| Formula | Symmetry | System | Functional | Remark | Calculated E_g [eV] | expt. |
|---|---|---|---|---|---|---|
| zircon-type HoAsO₄ | - | - | DFT-r2SCAN | 4f levels left out | 4.82 | - |
| BaZn₂O₃ | Immm | - | DFT-r2SCAN | - | 2.08 | - |
| Bi₂NiO₆ | P4₂/mnm | - | DFT-HSE06 | - | 0.78 | - |
| TbAgTe₂ | P4̄2₁m | - | DFT-r2SCAN | 4f levels left out | 1.10 | - |
| Sr₄Bi₂Te | I4̄2d | - | DFT-HSE06 | - | 1.52 | - |
| CaPbCl₄ | C2/m | - | HSE06+D3 | - | 4.60 | - |
| LaSc₁₅Ta₁₆O₆₄ | C2 | - | DFT-HSE06 | - | 5.79 | - |
| olivine-type Cd₂GeO₄ | - | - | DFT-HSE06 | - | 2.80 | band gap 3.15 eV (indirect) |
| Hf₅AgSn₃ | P6₃/mcm | - | r2SCAN+rVV10 | - | 0.00 | - |
| Sr3Zr2O7 | Ccce | - | r2SCAN+rVV10 | - | 4.44 | - |
| ordered In₀.₅Al₀.₅Sb | P4̄m2 | - | DD-r2SCANH with spin-orbit coupling | - | 1.13 | - |
| Sr₂P₂S₆ | P2₁/c | - | DFT-HSE06 | - | 4.29 | - |
| In₂Ti₂O₇ | Fd3̄m | - | G0W0 with spin-orbit coupling | - | 2.05 | - |
| TaO2Br | Cmcm | - | DFT-HSE06 | - | 2.82 | - |
| TiTaSe | P4/nmm | - | vdW-DF-cx | - | 0.00 | - |
| TmRh₄Ge₂ | Pnma | - | DFT-r2SCAN | 4f levels left out | 0.00 | - |
| ScAl₃₁Sb₁₆P₁₆ | C2 | - | HSEsol | - | 1.74 | - |
| RbInH₂ | Cmcm | - | evGW0 | - | 2.12 | - |
| TlSnS3 | P-1 | - | DFT-HSE06 | - | 2.14 | - |
| CaGa₈Ge₃Br₃₂ | C2/m | - | DFT-HSE06 | - | 3.57 | - |
| RaCaO₂ | Pnma | - | DFT-HSE06 | - | 4.07 | - |
| 2H-NbSe₂ | P6₃/mmc | non-spin-polarized | r2SCAN+rVV10 | - | 0.00 | NbSe2 (P63/mmc): band gap 0 eV (a metal, no gap) |
| ordered Ca₄Ga₀.₂₅Al₅.₇₅O₁₃ | I4̄ | - | DFT-HSE06 | - | 5.52 | - |
| MgAl₁₀O₁₆ | R3m | - | evGW0 | - | 8.50 | - |
| Ta₃AlN | Cmcm | - | DFT-HSE06 | - | 0.00 | - |
| Cs₂TiS₃ | Cmcm | - | DFT-HSE06 | - | 2.29 | - |
| Zn7Ta8VO28 | P1 | - | DFT-HSE06 | - | 1.64 | - |
| Ti₁₂Sn₃O₂₉(CO₃) | P1 | non-spin-polarized | r2SCANh | - | 3.86 | - |
| HfNbN2 | P4/mmm | - | r2SCAN+rVV10 | - | 0.00 | - |
| Mg₂In₂Te₅ | P3̄m1 | - | DFT-HSE06 | - | 1.12 | - |
| Ag2AlBS4 | I-4 | - | an optimally tuned hybrid with spin-orbit coupling | - | 3.69 | - |
| NaCaYCdF8 | Pmmm | - | DFT-HSE06 | - | 7.26 | - |